Formula	Symmetry	Case	Functional	Remark	Result	measured
Sc₂YN₃	P-3m1	Sc_Y× center, 24-atom simulation cell	DFT (PBEsol)	-	electronic density of states near the Fermi level (within about 0.4 eV) 0.040 states/eV per atom	-
Fe6PtNi	Fm-3m	neutral Fe-on-Ni antisite, 32-atom cell	r2SCAN meta-GGA	-	electronic density of states near the Fermi level (within about 0.4 eV) 0.880 states/eV per atom; spin polarisation of the electronic states near the Fermi level -70.57 %; net spin magnetisation per cell 75.49 μB; maximum local spin moment 2.963 μB	-
NiO (nickel monoxide)	I4/mmm	-	rev-vdW-DF2	not the ground state	electronic density of states near the Fermi level (within about 0.4 eV) 0.818 states/eV per atom; spin polarisation of the electronic states near the Fermi level -15.65 %; maximum local spin moment 1.143 μB	NiO (Fm-3m): ordered moment = 2 μB (for Ni, bulk)
Al₃Ni₂	R-3m	Pd_Ni center, x_Pd = 12.5%	DFT (PBE)	-	electronic density of states near the Fermi level (within about 0.4 eV) 0.672 states/eV per atom	-
Al3Sn	I4/mmm	-	DFT (PBEsol)	-	electronic density of states near the Fermi level (within about 0.4 eV) 0.474 states/eV per atom	-
FeIr₂Ni₄Ge	Pmmm	Cu_Ni center, doped with 12.5% copper, biaxially strained by -0.5% in the ordered crystal's own (100) plane	DFT (PBE)	-	electronic density of states near the Fermi level (within about 0.4 eV) 0.884 states/eV per atom; spin polarisation of the electronic states near the Fermi level -18.78 %; net spin magnetisation per cell 10.41 μB; maximum local spin moment 2.876 μB	-
Au₂In₃Sn	R3m	Cd_Sn center, 1 in every 4 substituted	DFT (PBE)	-	electronic density of states near the Fermi level (within about 0.4 eV) 0.346 states/eV per atom	-
PdNiGe₂	Pmn2₁	(100) facet, d_slab = 7.1 Å	RPBE	-	electronic density of states near the Fermi level (within about 0.4 eV) 0.505 states/eV per atom	-